Relaxed structures from a DFT study of Ge at the Σ3 (112)[1-10] symmetric tilt grain boundary in fcc Ir

They can include metastable forms and reference structures, such as a clean host or a free molecule. Learned potentials proposed many of the starting structures, and made any amorphous part.

A periodic cell (1 Ge and 127 Ir atoms), relaxed in r2SCAN with the first 16 atoms held:
128
Lattice="5.4376 6.6597 0 -5.4376 6.6597 0 0 0 25.5687" pbc="T T T"
Ir -0.68 1.606 0.54
Ir -3.399 8.266 0.54
Ir -0.68 8.266 0.54
Ir 2.039 8.266 0.54
Ir -4.758 6.097 1.374
Ir -2.039 6.097 1.374
Ir 0.68 6.098 1.374
Ir 3.399 6.097 1.374
Ir -2.039 2.767 24.195
Ir 0.68 2.768 24.195
Ir -2.039 9.427 24.195
Ir 0.68 9.427 24.195
Ir -3.399 4.936 25.029
Ir -0.68 4.936 25.029
Ir 2.039 4.936 25.029
Ir -0.68 11.596 25.029
Ir -0.679 3.858 2.01
Ir 2.039 3.858 2.011
Ir -0.681 10.519 2.012
Ir 2.038 10.518 2.011
Ir 0.681 1.659 2.842
Ir -2.038 8.319 2.841
Ir 0.682 8.319 2.842
Ir 3.4 8.32 2.841
Ir -3.399 6.088 3.697
Ir -0.682 6.089 3.698
Ir 2.039 6.091 3.698
Ir 4.755 6.091 3.698
Ir -2.04 3.869 4.394
Ir 0.679 3.873 4.393
Ir -2.04 10.529 4.391
Ir 0.678 10.532 4.394
Ir -0.677 1.657 5.222
Ir -3.399 8.318 5.214
Ir -0.683 8.318 5.214
Ir 2.033 8.317 5.221
Ir -4.762 6.101 6.031
Ir -2.041 6.103 6.035
Ir 0.679 6.101 6.031
Ir 3.397 6.102 6.038
Ir -0.68 3.87 6.743
Ir 2.035 10.53 6.743
Ir 2.039 3.867 6.753
Ir -0.684 10.526 6.752
Ir 0.671 1.651 7.561
Ir -2.042 8.315 7.566
Ir 0.682 8.311 7.562
Ir 3.396 8.32 7.56
Ir -3.397 6.098 8.386
Ir -0.688 6.099 8.386
Ir 2.034 6.1 8.39
Ir 4.757 6.1 8.389
Ir -2.042 3.877 9.08
Ir 0.679 3.881 9.085
Ir -2.042 10.536 9.101
Ir 0.675 10.541 9.085
Ir -0.689 1.662 9.935
Ir -3.428 8.3 9.925
Ir -0.662 8.3 9.926
Ir 2.037 8.321 9.935
Ir -4.761 6.118 10.777
Ir -2.043 6.114 10.753
Ir 0.676 6.118 10.776
Ir 3.395 6.11 10.771
Ir -0.679 3.889 11.411
Ir 2.045 3.869 11.422
Ir -0.694 10.527 11.421
Ir 2.03 10.548 11.411
Ir 0.628 1.722 12.238
Ge -2.043 8.329 12.221
Ir 0.725 8.382 12.238
Ir 3.395 8.375 12.244
Ir -2.044 5.072 13.319
Ir 0.677 5.066 13.327
Ir 3.394 5.058 13.338
Ir 0.673 11.726 13.327
Ir -3.401 7.262 14.137
Ir -0.685 7.261 14.137
Ir 2.027 7.228 14.167
Ir 4.762 7.229 14.167
Ir -2.042 2.814 14.793
Ir 0.675 2.814 14.784
Ir 0.679 9.474 14.784
Ir -2.042 9.492 14.873
Ir -3.398 5.012 15.625
Ir -0.69 5.013 15.626
Ir 2.029 5.012 15.634
Ir -0.678 11.672 15.635
Ir -4.758 7.239 16.484
Ir 0.675 7.239 16.485
Ir 3.396 7.241 16.483
Ir -2.041 7.251 16.467
Ir -0.683 2.798 17.18
Ir 2.03 2.793 17.198
Ir -0.676 9.452 17.198
Ir 2.037 9.458 17.179
Ir -2.041 5.008 17.998
Ir 0.674 5.005 18.005
Ir 3.396 5.007 18.005
Ir 0.681 11.666 18.005
Ir -3.399 7.215 18.822
Ir -0.684 7.215 18.822
Ir 2.034 7.218 18.814
Ir 4.758 7.218 18.814
Ir -2.041 2.791 19.534
Ir 0.676 2.793 19.535
Ir -2.041 9.451 19.54
Ir 0.68 9.453 19.534
Ir -3.4 5.002 20.353
Ir -0.683 5.003 20.353
Ir 2.037 5.005 20.354
Ir -0.682 11.665 20.354
Ir -4.76 7.214 21.172
Ir -2.04 7.213 21.176
Ir 0.679 7.214 21.171
Ir 3.397 7.214 21.169
Ir -0.683 2.769 21.874
Ir 2.036 2.769 21.871
Ir -0.679 9.429 21.871
Ir 2.039 9.428 21.873
Ir -2.039 4.997 22.728
Ir 0.68 4.995 22.728
Ir 3.399 4.997 22.727
Ir 0.68 11.655 22.728
Ir -3.4 7.192 23.559
Ir -0.68 7.192 23.559
Ir 2.039 7.193 23.557
Ir 4.757 7.193 23.558

A periodic cell (1 Ge and 127 Ir atoms), relaxed in r2SCAN with the first 16 atoms held:
128
Lattice="5.4376 6.6597 0 -5.4376 6.6597 0 0 0 25.5687" pbc="T T T"
Ir -0.68 1.606 0.54
Ir -3.399 8.266 0.54
Ir -0.68 8.266 0.54
Ir 2.039 8.266 0.54
Ir -4.758 6.097 1.374
Ir -2.039 6.097 1.374
Ir 0.68 6.098 1.374
Ir 3.399 6.097 1.374
Ir -2.039 2.767 24.195
Ir 0.68 2.768 24.195
Ir -2.039 9.427 24.195
Ir 0.68 9.427 24.195
Ir -3.399 4.936 25.029
Ir -0.68 4.936 25.029
Ir 2.039 4.936 25.029
Ir -0.68 11.596 25.029
Ir -0.681 3.862 2.009
Ir 2.038 3.861 2.007
Ir -0.68 10.522 2.007
Ir 2.039 10.521 2.008
Ir 0.68 1.666 2.839
Ir -2.038 8.322 2.837
Ir 0.682 8.326 2.839
Ir 3.4 8.32 2.838
Ir -3.403 6.097 3.704
Ir -0.679 6.097 3.704
Ir 2.039 6.098 3.693
Ir 4.754 6.097 3.693
Ir -2.041 3.877 4.389
Ir 0.678 3.88 4.387
Ir -2.041 10.541 4.392
Ir 0.678 10.539 4.388
Ir -0.682 1.67 5.217
Ir -3.4 8.333 5.209
Ir -0.682 8.332 5.209
Ir 2.038 8.33 5.217
Ir -4.754 6.118 6.022
Ir -2.042 6.127 6.036
Ir 0.671 6.118 6.022
Ir 3.396 6.12 6.034
Ir -0.681 3.886 6.743
Ir 2.04 3.885 6.738
Ir -0.685 10.545 6.738
Ir 2.036 10.546 6.743
Ir 0.675 1.672 7.566
Ir -2.042 8.326 7.567
Ir 0.678 8.331 7.565
Ir 3.396 8.325 7.574
Ir -3.406 6.127 8.377
Ir -0.678 6.127 8.378
Ir 2.045 6.11 8.378
Ir 4.747 6.109 8.378
Ir -2.043 3.912 9.079
Ir 0.686 3.914 9.079
Ir -2.042 10.553 9.066
Ir 0.667 10.574 9.08
Ir -0.675 1.695 9.929
Ir -3.407 8.336 9.939
Ir -0.685 8.336 9.938
Ir 2.022 8.354 9.929
Ir -4.776 6.137 10.76
Ir -2.043 6.146 10.782
Ir 0.689 6.138 10.761
Ge 3.394 6.246 11.022
Ir -0.681 3.915 11.397
Ir 2.029 3.903 11.396
Ir -0.679 10.561 11.398
Ir 2.032 10.574 11.398
Ir 0.673 1.748 12.246
Ir -2.044 8.402 12.237
Ir 0.678 8.409 12.246
Ir 3.393 8.441 12.272
Ir -2.044 5.043 13.327
Ir 0.681 5.039 13.328
Ir 0.669 11.699 13.328
Ir 3.394 5.01 13.354
Ir -3.403 7.213 14.152
Ir -0.684 7.213 14.152
Ir 2.028 7.212 14.156
Ir 4.76 7.212 14.155
Ir -2.042 2.789 14.8
Ir 0.676 2.786 14.799
Ir -2.043 9.43 14.82
Ir 0.676 9.446 14.799
Ir -3.404 4.987 15.628
Ir -0.684 4.987 15.628
Ir 2.034 4.986 15.639
Ir -0.684 11.646 15.64
Ir -4.76 7.215 16.484
Ir -2.042 7.216 16.478
Ir 0.676 7.215 16.483
Ir 3.396 7.216 16.479
Ir -0.683 2.773 17.185
Ir 2.036 2.772 17.189
Ir -0.682 9.432 17.189
Ir 2.036 9.433 17.185
Ir -2.042 4.987 18.001
Ir 0.676 4.985 18.005
Ir 3.396 4.986 18.006
Ir 0.678 11.645 18.005
Ir -3.401 7.199 18.819
Ir -0.683 7.199 18.819
Ir 2.035 7.199 18.82
Ir 4.756 7.2 18.82
Ir -2.041 2.776 19.536
Ir 0.676 2.777 19.537
Ir -2.041 9.436 19.538
Ir 0.679 9.437 19.537
Ir -3.401 4.99 20.355
Ir -0.683 4.991 20.355
Ir 2.037 4.992 20.355
Ir -0.682 11.651 20.355
Ir -4.759 7.204 21.173
Ir -2.04 7.204 21.173
Ir 0.678 7.204 21.173
Ir 3.397 7.203 21.173
Ir -0.682 2.759 21.873
Ir 2.037 2.76 21.873
Ir -0.681 9.42 21.873
Ir 2.038 9.419 21.873
Ir -2.039 4.99 22.728
Ir 0.679 4.99 22.729
Ir 3.399 4.991 22.728
Ir 0.68 11.65 22.729
Ir -3.4 7.189 23.56
Ir -0.681 7.19 23.56
Ir 2.038 7.189 23.56
Ir 4.757 7.189 23.56

A periodic cell (1 Ge and 127 Ir atoms), relaxed in r2SCAN with the first 16 atoms held:
128
Lattice="5.4376 6.6597 0 -5.4376 6.6597 0 0 0 25.5687" pbc="T T T"
Ir -0.68 1.606 0.54
Ir -3.399 8.266 0.54
Ir -0.68 8.266 0.54
Ir 2.039 8.266 0.54
Ir -4.758 6.097 1.374
Ir -2.039 6.097 1.374
Ir 0.68 6.098 1.374
Ir 3.399 6.097 1.374
Ir -2.039 2.767 24.195
Ir 0.68 2.768 24.195
Ir -2.039 9.427 24.195
Ir 0.68 9.427 24.195
Ir -3.399 4.936 25.029
Ir -0.68 4.936 25.029
Ir 2.039 4.936 25.029
Ir -0.68 11.596 25.029
Ir -0.68 3.861 2.019
Ir 2.039 3.861 2.015
Ir -0.681 10.521 2.011
Ir 2.038 10.521 2.015
Ir 0.681 1.663 2.841
Ir -2.037 8.322 2.842
Ir 0.681 8.322 2.842
Ir 3.4 8.322 2.842
Ir -3.402 6.096 3.699
Ir -0.681 6.093 3.696
Ir 2.039 6.096 3.699
Ir 4.757 6.09 3.701
Ir -2.046 3.878 4.405
Ir 0.683 3.878 4.405
Ir -2.039 10.535 4.396
Ir 0.676 10.535 4.397
Ir -0.682 1.666 5.217
Ir -3.402 8.323 5.216
Ir -0.682 8.327 5.224
Ir 2.038 8.323 5.216
Ir -4.761 6.11 6.04
Ir -2.043 6.114 6.032
Ir 0.68 6.114 6.032
Ir 3.397 6.11 6.04
Ir 2.034 3.879 6.746
Ir 2.038 10.539 6.746
Ir -0.683 3.887 6.754
Ir -0.682 10.54 6.765
Ir 0.678 1.665 7.566
Ir -2.041 8.329 7.566
Ir 0.675 8.329 7.566
Ir 3.394 8.325 7.566
Ir -3.402 6.112 8.394
Ir -0.682 6.104 8.386
Ir 2.037 6.112 8.394
Ir 4.755 6.099 8.402
Ir -2.041 3.895 9.078
Ir 0.675 3.895 9.078
Ir -2.045 10.551 9.13
Ir 0.679 10.552 9.129
Ir -0.686 1.661 9.944
Ir -3.401 8.33 9.939
Ir -0.685 8.311 9.912
Ir 2.03 8.329 9.94
Ir -4.758 6.134 10.764
Ir -2.039 6.139 10.783
Ir 0.673 6.139 10.781
Ir 3.392 6.134 10.764
Ir -0.683 3.901 11.414
Ir 1.965 3.881 11.407
Ir 2.106 10.541 11.408
Ge -0.683 10.523 11.464
Ir 0.67 1.72 12.25
Ir -2.061 8.415 12.228
Ir 0.693 8.414 12.227
Ir 3.4 8.379 12.25
Ir 3.398 5.041 13.302
Ir -2.052 5.062 13.329
Ir 0.682 5.062 13.329
Ir 0.67 11.7 13.302
Ir -0.683 7.233 14.135
Ir 4.754 7.202 14.148
Ir -3.393 7.225 14.153
Ir 2.026 7.225 14.154
Ir -2.04 2.8 14.792
Ir 0.674 2.799 14.791
Ir -2.045 9.446 14.804
Ir 0.678 9.446 14.804
Ir -3.401 4.996 15.625
Ir -0.684 4.997 15.622
Ir 2.032 4.995 15.625
Ir -0.684 11.647 15.608
Ir -4.759 7.222 16.472
Ir -2.041 7.227 16.48
Ir 0.675 7.227 16.48
Ir 3.394 7.222 16.472
Ir -0.683 2.779 17.175
Ir 2.035 2.779 17.181
Ir -0.683 9.443 17.179
Ir 2.038 9.439 17.181
Ir -2.045 4.992 17.991
Ir 0.681 4.992 17.991
Ir 3.398 4.992 17.996
Ir 0.676 11.652 17.995
Ir -3.402 7.205 18.816
Ir -0.682 7.204 18.818
Ir 2.037 7.205 18.816
Ir 4.755 7.205 18.812
Ir -2.039 2.782 19.532
Ir 0.676 2.781 19.531
Ir -2.042 9.442 19.532
Ir 0.678 9.442 19.532
Ir -3.4 4.994 20.35
Ir -0.682 4.995 20.346
Ir 2.036 4.994 20.35
Ir -0.682 11.654 20.349
Ir -4.759 7.206 21.169
Ir -2.04 7.206 21.169
Ir 0.678 7.206 21.169
Ir 3.396 7.206 21.169
Ir -0.681 2.763 21.869
Ir 2.037 2.763 21.87
Ir -0.682 9.422 21.87
Ir 2.038 9.422 21.87
Ir -2.04 4.992 22.727
Ir 0.681 4.992 22.726
Ir 3.4 4.992 22.726
Ir 0.68 11.652 22.725
Ir -3.4 7.191 23.557
Ir -0.681 7.19 23.557
Ir 2.039 7.191 23.557
Ir 4.757 7.19 23.556

A periodic cell (1 Ge and 127 Ir atoms), relaxed in r2SCAN with the first 16 atoms held:
128
Lattice="5.4376 6.6597 0 -5.4376 6.6597 0 0 0 25.5687" pbc="T T T"
Ir -0.68 1.606 0.54
Ir -3.399 8.266 0.54
Ir -0.68 8.266 0.54
Ir 2.039 8.266 0.54
Ir -4.758 6.097 1.374
Ir -2.039 6.097 1.374
Ir 0.68 6.098 1.374
Ir 3.399 6.097 1.374
Ir -2.039 2.767 24.195
Ir 0.68 2.768 24.195
Ir -2.039 9.427 24.195
Ir 0.68 9.427 24.195
Ir -3.399 4.936 25.029
Ir -0.68 4.936 25.029
Ir 2.039 4.936 25.029
Ir -0.68 11.596 25.029
Ir -0.678 3.861 2.021
Ir 2.04 3.86 2.006
Ir -0.682 10.52 2.006
Ir 2.036 10.521 2.023
Ir 0.681 1.659 2.839
Ir -2.037 8.326 2.845
Ir 0.681 8.319 2.84
Ir 3.4 8.323 2.844
Ir -3.402 6.1 3.698
Ir -0.679 6.1 3.697
Ir 2.038 6.094 3.703
Ir 4.756 6.094 3.703
Ir -2.041 3.885 4.398
Ir 0.672 3.877 4.384
Ir -2.04 10.539 4.396
Ir 0.685 10.538 4.385
Ir -0.68 1.666 5.218
Ir -3.398 8.328 5.216
Ir -0.684 8.329 5.216
Ir 2.036 8.325 5.22
Ir -4.758 6.118 6.04
Ir -2.041 6.108 6.031
Ir 0.676 6.118 6.04
Ir 3.396 6.101 6.045
Ir -0.684 3.879 6.743
Ir 2.022 3.877 6.746
Ir -0.669 10.537 6.748
Ir 2.039 10.539 6.744
Ir 0.684 1.677 7.565
Ir -2.042 8.338 7.58
Ir 0.671 8.336 7.566
Ir 3.396 8.319 7.571
Ir -3.404 6.117 8.387
Ir -0.68 6.118 8.387
Ir 2.042 6.109 8.402
Ir 4.75 6.107 8.403
Ir -2.04 3.896 9.086
Ir 0.64 3.9 9.084
Ge -2.041 10.559 9.073
Ir 0.717 10.561 9.085
Ir -0.687 1.67 9.95
Ir -3.412 8.312 9.944
Ir -0.677 8.311 9.945
Ir 2.037 8.33 9.95
Ir -4.769 6.131 10.779
Ir -2.042 6.13 10.772
Ir 0.685 6.131 10.78
Ir 3.396 6.17 10.815
Ir -0.679 3.894 11.415
Ir 2.047 3.905 11.382
Ir -0.694 10.565 11.381
Ir 2.033 10.554 11.416
Ir 0.677 1.733 12.246
Ir -2.042 8.394 12.235
Ir 0.677 8.392 12.245
Ir 3.395 8.402 12.252
Ir -2.044 5.059 13.323
Ir 0.678 5.055 13.319
Ir 3.395 5.056 13.319
Ir 0.673 11.713 13.319
Ir -3.404 7.22 14.153
Ir -0.681 7.221 14.153
Ir 2.039 7.224 14.159
Ir 4.752 7.225 14.158
Ir -2.042 2.802 14.791
Ir 0.678 2.801 14.793
Ir -2.042 9.457 14.79
Ir 0.675 9.46 14.794
Ir -3.404 4.997 15.622
Ir -0.682 4.997 15.622
Ir 2.036 4.996 15.623
Ir -0.684 11.655 15.623
Ir -4.76 7.226 16.479
Ir -2.041 7.223 16.479
Ir 0.678 7.225 16.479
Ir 3.396 7.225 16.48
Ir -0.683 2.783 17.179
Ir 2.037 2.781 17.177
Ir -0.683 9.441 17.177
Ir 2.037 9.442 17.179
Ir -2.04 4.993 17.999
Ir 0.678 4.994 17.998
Ir 3.397 4.995 17.998
Ir 0.679 11.653 17.998
Ir -3.401 7.206 18.818
Ir -0.682 7.206 18.817
Ir 2.037 7.207 18.818
Ir 4.756 7.207 18.818
Ir -2.041 2.784 19.532
Ir 0.679 2.783 19.532
Ir -2.041 9.443 19.531
Ir 0.678 9.443 19.532
Ir -3.401 4.996 20.351
Ir -0.681 4.996 20.351
Ir 2.038 4.995 20.351
Ir -0.682 11.655 20.351
Ir -4.759 7.208 21.172
Ir -2.041 7.207 21.172
Ir 0.678 7.207 21.172
Ir 3.397 7.207 21.172
Ir -0.681 2.764 21.87
Ir 2.038 2.764 21.87
Ir -0.681 9.423 21.87
Ir 2.038 9.424 21.87
Ir -2.039 4.992 22.727
Ir 0.68 4.993 22.726
Ir 3.399 4.992 22.726
Ir 0.681 11.653 22.726
Ir -3.4 7.191 23.557
Ir -0.68 7.19 23.558
Ir 2.039 7.191 23.558
Ir 4.756 7.191 23.558

A periodic cell (1 Ge and 127 Ir atoms), relaxed in r2SCAN with the first 16 atoms held:
128
Lattice="5.4376 6.6597 0 -5.4376 6.6597 0 0 0 25.5687" pbc="T T T"
Ir -0.68 1.606 0.54
Ir -3.399 8.266 0.54
Ir -0.68 8.266 0.54
Ir 2.039 8.266 0.54
Ir -4.758 6.097 1.374
Ir -2.039 6.097 1.374
Ir 0.68 6.098 1.374
Ir 3.399 6.097 1.374
Ir -2.039 2.767 24.195
Ir 0.68 2.768 24.195
Ir -2.039 9.427 24.195
Ir 0.68 9.427 24.195
Ir -3.399 4.936 25.029
Ir -0.68 4.936 25.029
Ir 2.039 4.936 25.029
Ir -0.68 11.596 25.029
Ir -0.68 3.861 2.008
Ir 2.037 3.862 2.008
Ir -0.68 10.519 2.005
Ir 2.038 10.521 2.008
Ir 0.685 1.663 2.844
Ir -2.037 8.323 2.839
Ir 0.68 8.324 2.839
Ir 3.397 8.322 2.843
Ir -3.4 6.095 3.697
Ir -0.681 6.098 3.701
Ir 2.037 6.095 3.698
Ir 4.756 6.1 3.701
Ir -2.039 3.882 4.388
Ir 0.677 3.882 4.388
Ir -2.04 10.539 4.394
Ir 0.678 10.539 4.394
Ir -0.682 1.675 5.218
Ir -3.402 8.329 5.207
Ir -0.682 8.329 5.216
Ir 2.04 8.329 5.207
Ir -4.757 6.116 6.034
Ir -2.038 6.117 6.032
Ir 0.675 6.117 6.032
Ir 3.394 6.116 6.035
Ir -0.682 3.875 6.747
Ir 2.034 3.884 6.744
Ir 2.041 10.543 6.744
Ir -0.682 10.536 6.756
Ir 0.677 1.668 7.562
Ir -2.05 8.326 7.573
Ir 0.686 8.326 7.573
Ir 3.396 8.328 7.563
Ir -3.39 6.125 8.384
Ir -0.683 6.132 8.416
Ir 2.026 6.125 8.385
Ir 4.756 6.118 8.396
Ir -2.042 3.9 9.082
Ir 0.677 3.901 9.082
Ir -2.049 10.564 9.078
Ir 0.683 10.563 9.079
Ir -0.685 1.669 9.947
Ir -3.423 8.326 9.94
Ge -0.684 8.308 9.947
Ir 2.052 8.325 9.94
Ir -4.761 6.132 10.78
Ir -2.061 6.112 10.773
Ir 0.695 6.111 10.772
Ir 3.396 6.132 10.78
Ir -0.683 3.894 11.402
Ir 2.051 3.884 11.411
Ir -0.683 10.545 11.39
Ir 2.02 10.544 11.41
Ir 0.679 1.724 12.248
Ir -2.055 8.395 12.236
Ir 0.69 8.394 12.237
Ir 3.392 8.383 12.248
Ir -2.041 5.049 13.323
Ir 0.673 5.049 13.324
Ir 3.4 5.044 13.329
Ir 0.669 11.703 13.329
Ir -0.683 7.226 14.142
Ir -3.399 7.217 14.156
Ir 2.032 7.216 14.156
Ir 4.754 7.213 14.155
Ir -2.043 2.794 14.795
Ir 0.678 2.794 14.795
Ir -2.041 9.455 14.803
Ir 0.676 9.455 14.803
Ir -3.402 4.993 15.624
Ir -0.685 4.996 15.623
Ir 2.033 4.993 15.625
Ir -0.684 11.653 15.629
Ir -4.76 7.222 16.478
Ir -2.042 7.224 16.478
Ir 0.677 7.224 16.478
Ir 3.395 7.221 16.478
Ir -0.682 2.778 17.18
Ir 2.035 2.78 17.18
Ir -0.683 9.437 17.186
Ir 2.038 9.44 17.18
Ir -2.041 4.993 17.999
Ir 0.678 4.992 17.999
Ir 3.396 4.991 18.001
Ir 0.679 11.651 18.001
Ir -3.401 7.205 18.817
Ir -0.682 7.204 18.819
Ir 2.037 7.206 18.818
Ir 4.755 7.205 18.818
Ir -2.04 2.782 19.533
Ir 0.677 2.782 19.533
Ir -2.04 9.44 19.533
Ir 0.678 9.441 19.533
Ir -3.4 4.994 20.353
Ir -0.682 4.994 20.351
Ir 2.037 4.994 20.353
Ir -0.682 11.654 20.352
Ir -4.759 7.207 21.17
Ir -2.041 7.207 21.172
Ir 0.679 7.207 21.172
Ir 3.396 7.207 21.171
Ir -0.681 2.763 21.871
Ir 2.037 2.763 21.871
Ir -0.681 9.423 21.87
Ir 2.039 9.424 21.871
Ir -2.039 4.992 22.727
Ir 0.68 4.993 22.727
Ir 3.4 4.993 22.727
Ir 0.68 11.652 22.727
Ir -3.4 7.19 23.557
Ir -0.68 7.191 23.559
Ir 2.038 7.19 23.558
Ir 4.757 7.191 23.558

A periodic cell (1 Ge and 128 Ir atoms), relaxed in r2SCAN with the first 16 atoms held:
129
Lattice="5.4376 6.6597 0 -5.4376 6.6597 0 0 0 25.5687" pbc="T T T"
Ir -0.68 1.606 0.54
Ir -3.399 8.266 0.54
Ir -0.68 8.266 0.54
Ir 2.039 8.266 0.54
Ir -4.758 6.097 1.374
Ir -2.039 6.097 1.374
Ir 0.68 6.098 1.374
Ir 3.399 6.097 1.374
Ir -2.039 2.767 24.195
Ir 0.68 2.768 24.195
Ir -2.039 9.427 24.195
Ir 0.68 9.427 24.195
Ir -3.399 4.936 25.029
Ir -0.68 4.936 25.029
Ir 2.039 4.936 25.029
Ir -0.68 11.596 25.029
Ir -0.68 3.862 1.994
Ir 2.038 3.861 1.996
Ir -0.68 10.522 1.994
Ir 2.039 10.522 1.993
Ir 0.682 1.67 2.827
Ir -2.038 8.33 2.828
Ir 0.681 8.33 2.829
Ir 3.401 8.33 2.829
Ir -3.4 6.102 3.668
Ir -0.682 6.101 3.674
Ir 2.038 6.102 3.679
Ir 4.758 6.101 3.674
Ir -2.04 3.885 4.366
Ir 0.679 3.886 4.37
Ir -2.04 10.546 4.37
Ir 0.679 10.545 4.366
Ir -0.682 1.675 5.193
Ir -3.4 8.336 5.195
Ir -0.681 8.335 5.193
Ir 2.038 8.335 5.19
Ir -4.747 6.119 5.979
Ir -2.053 6.118 5.979
Ir 0.674 6.127 5.992
Ir 3.401 6.127 5.992
Ir -0.685 3.889 6.713
Ir 2.038 3.889 6.714
Ir -0.679 10.549 6.712
Ir 2.037 10.552 6.707
Ir 0.678 1.681 7.537
Ir -2.043 8.34 7.537
Ir 0.68 8.343 7.543
Ir 3.393 8.343 7.543
Ir -3.401 6.135 8.341
Ir -0.709 6.135 8.281
Ir 2.036 6.136 8.301
Ir 4.782 6.135 8.281
Ir -2.05 3.914 9.046
Ir 0.675 3.911 9.038
Ir -2.038 10.572 9.038
Ir 0.685 10.575 9.046
Ir -0.67 1.692 9.9
Ir -3.404 8.332 9.924
Ir -0.7 8.351 9.901
Ir 2.034 8.381 9.902
Ir 0.566 6.085 10.571
Ir 3.504 6.087 10.572
Ir -4.753 6.156 10.741
Ir -2.051 6.156 10.742
Ir -0.705 3.909 11.358
Ir 2.036 3.874 11.382
Ir -0.661 10.569 11.358
Ir 2.035 10.604 11.379
Ir 0.669 1.737 12.245
Ir -2.035 8.396 12.245
Ge 2.035 6.487 12.307
Ir 0.63 8.508 12.305
Ir 3.441 8.507 12.303
Ir -2.046 5.044 13.338
Ir 0.679 11.703 13.339
Ir 0.57 4.901 13.381
Ir 3.5 4.902 13.382
Ir -3.402 7.22 14.166
Ir -0.686 7.22 14.201
Ir 4.759 7.22 14.201
Ir 2.037 7.381 14.405
Ir -2.016 2.836 14.852
Ir 0.685 2.763 14.867
Ir -2.049 9.422 14.868
Ir 0.652 9.495 14.852
Ir -3.402 5.012 15.664
Ir -0.68 5.004 15.684
Ir 2.036 4.987 15.698
Ir -0.685 11.664 15.684
Ir -4.759 7.217 16.521
Ir -2.041 7.216 16.522
Ir 0.652 7.218 16.569
Ir 3.422 7.218 16.569
Ir -0.678 2.784 17.236
Ir 2.038 2.772 17.231
Ir -0.684 9.444 17.235
Ir 2.038 9.451 17.231
Ir -2.047 4.991 18.043
Ir 0.673 4.995 18.044
Ir 3.403 4.995 18.044
Ir 0.684 11.651 18.044
Ir -3.401 7.205 18.855
Ir -0.694 7.21 18.872
Ir 2.038 7.209 18.866
Ir 4.768 7.21 18.873
Ir -2.04 2.784 19.568
Ir 0.68 2.784 19.569
Ir -2.042 9.443 19.569
Ir 0.678 9.444 19.568
Ir -3.4 4.995 20.39
Ir -0.683 4.996 20.382
Ir 2.037 4.997 20.38
Ir -0.68 11.656 20.382
Ir -4.754 7.207 21.21
Ir -2.044 7.207 21.209
Ir 0.677 7.209 21.203
Ir 3.4 7.209 21.203
Ir -0.681 2.763 21.891
Ir 2.038 2.766 21.891
Ir -0.68 9.423 21.891
Ir 2.038 9.42 21.891
Ir -2.039 4.993 22.744
Ir 0.68 4.995 22.742
Ir 3.399 4.995 22.742
Ir 0.68 11.653 22.744
Ir -3.4 7.189 23.583
Ir -0.681 7.19 23.578
Ir 2.038 7.19 23.576
Ir 4.758 7.19 23.579
